Crystal & System & Functional & Remark & Result \\
\hline
diamond cubic Si & complex of a sodium interstitial and substitutional zinc, charge -1, atom: Si with 3 Si at 2.33 to 2.41 Å, 1 Zn at 2.45 Å and 1 Na at 2.72 Å, 2.4 Å from the defect & PBEsol ΔSCF on r²SCAN geometries & such values missed their lab check; one k-point can split like atoms by about 0.3 eV; the frozen core may make Si's shifts 10 to 20% too large & Si 2p core-level shift relative to the perfect crystal -0.81 eV \\
SiO₂/Si(001) stack (structure 3) & Si atom (bonded to 1 F at 1.58 Å and 3 O at 1.60 to 1.62 Å; bonded to the added F; 3.8 Å into the amorphous SiO2 from the interface) at an O dangling bond (backed by one Si) with F in place of the O (charge 0; 5.4 Å into the amorphous SiO2 from the interface) in a stack & HSE06 ΔSCF & atoms' shifts narrowly missed their lab check; one small model of the interface; the frozen core made Si's shifts 12% too large in test molecules & defect-induced shift in the Si 2p binding energy of the same atom 0.67 eV \\
SiO2 on the polar faces of 4H-SiC & Si atom (bonded to 4 C at 1.84 to 1.99 Å; 0.8 Å into the 4H-SiC from the interface at the Si face (0001) of 4H-SiC) in a stack & HSE06 ΔSCF & atoms' shifts narrowly missed their lab check; one small model of the interface; the frozen core made Si's shifts 12% too large in test molecules & EB − ⟨EB⟩ for Si 2p (average taken inside the 4H-SiC) 0.00 eV \\